{"compound": "orthorhombic B₂C₅U₅", "space_group": "Cmmm, orthorhombic", "method": "r²SCAN", "remark": "the magnetic order is undecided", "magnetic moment [μ_B/atom]": 0.00}
{"compound": "tetragonal Cs₂F₆NaSc", "space_group": "P4/mmm, tetragonal", "method": "r²SCAN", "magnetic moment [μ_B/atom]": 0.00}
{"compound": "ZnMn3Te4", "space_group": "I-42m", "method": "r2SCAN+rVV10", "magnetic moment [μ_B/atom]": 0.00}
{"compound": "tetragonal CoH₅Mn₂", "space_group": "I4mm, tetragonal", "method": "r²SCAN", "magnetic moment [μ_B/atom]": 0.00}